compound	space group	system	theory	result
MgMoN$_{2}$	P6$_{3}$/mmc	shear strain of +2.25% between the [0001] and [11$\bar{2}$0] directions	HSE06 hybrid DFT	calculated minimum direct energy gap 2.405 eV
Pt$_{2}$Si	P$\bar{6}$2m	-	HSE06 hybrid DFT	near-Fermi-level density of states (DOS, window half-width ≈ 0.2 eV) 0.158 states/eV per atom
Cu$_{2}$CdSnS$_{2}$Te$_{2}$	C2	-	HSE06 hybrid DFT	formation energy -0.4 eV atom⁻¹
InPbTe	R$\bar{3}$m	-	rVV10	bulk modulus K 24 GPa